DFT results

compound & space group & case & method & remark & result \\
\hline
orthorhombic HfO$_2$ & Pca2$_1$, #29 & La$_{Hf}$-Ta$_{Hf}$ complex & DFT-r2SCAN & some electrons of La_Hf–Ta_Hf(-4) may be the host's own; La_Hf–Ta_Hf(-4) may not be converged; some electrons of Ta_Hf(-3) may be the host's own & binding energy (positive if they attract) (La_Hf(-1) + Ta_Hf(-3) → La_Hf–Ta_Hf(-4)) 0.01 eV \\
bixbyite In$_2$O$_3$ & Ia$\bar{3}$, #206 & F$_{O}$-Zr$_{In}$ complex & DFT-HSE06 & - & binding energy (positive if they attract) (F_O(+1) + Zr_In(+1) → F_O–Zr_In(+2)) -0.47 eV \\
4H-CSi & - & P$_{Si}$-O$_{i}$ complex & DFT-HSE06 & - & binding energy (positive if they attract) (P_Si(+1) + O_i(0) → P_Si–O_i(+1)) 0.26 eV; binding energy (positive if they attract) (P_Si(+1) + O_i(-2) → P_Si–O_i(-1)) 0.71 eV \\
tetragonal GeO$_2$ & - & As$_{Ge}$-V$_{O}$ complex & DFT-HSE06 & - & binding energy (positive if they attract) (As_Ge(+1) + v_O(+2) → As_Ge–v_O(+3)) -0.80 eV; binding energy (positive if they attract) (As_Ge(+1) + v_O(0) → As_Ge–v_O(+1)) 1.46 eV; binding energy (positive if they attract) (As_Ge(-1) + v_O(0) → As_Ge–v_O(-1)) 1.43 eV \\
wurtzite GaN & P63mc & Sn on Ga's site next to Sn on Ga's site & DFT-HSE06 & - & binding energy (positive if they attract) (Fermi level at the valence band's top) -0.50 eV; binding energy (positive if they attract) (Fermi level at mid-gap) -0.50 eV; binding energy (positive if they attract) (Fermi level at the conduction band's bottom) -0.37 eV; binding energy (positive if they attract) (between neutral defects) -0.36 eV \\
zincblende GeSi & - & F$_{i}$-O$_{i}$ complex, an ordered alloy & DFT-HSE06 & F_i(+1) can rearrange into a lower defect; F_i can rearrange into a lower defect & binding energy (positive if they attract) (Fermi level at the valence band's top) 0.71 eV \\
HfZrO4 & Pc & Y on Hf's site next to Y on Zr's site, an ordered alloy & PBE0 & the host may rearrange around Y_Hf–Y_Zr(+2); the host may rearrange around Y_Hf(+1); the host may rearrange around Y_Zr(+1) & binding energy (positive if they attract) (Y_Hf(+1) + Y_Zr(+1) → Y_Hf–Y_Zr(+2)) 0.63 eV \\
monoclinic Ga$_2$O$_3$ & - & Cl$_{O}$-F$_{O}$ complex & DFT-r2SCAN & - & binding energy (positive if they attract) (Cl_O(+1) + F_O(+1) → Cl_O–F_O(+2)) -0.22 eV \\